DFT results

| Crystal | Space group | Method | Computed electronic band gap [eV] |
|---|---|---|---|
| Hf2Y2GeSi | P4mm | HSE06 | 0.00 |